Q: What does r2SCANh give for Cu2HgSnSe3S in Cm?
A: The calculated least direct gap is 0.35 eV, the density is 6.27 g/cm³ and the energy above competing phases is 4 meV/atom.

Task: estimate the DFT-HSE06 result for tetragonal CaBePH in P4/nmm, tetragonal.
Answer: calculated least direct gap 1.83 eV, density 2.40 g/cm³ and energy above competing phases 66 meV/atom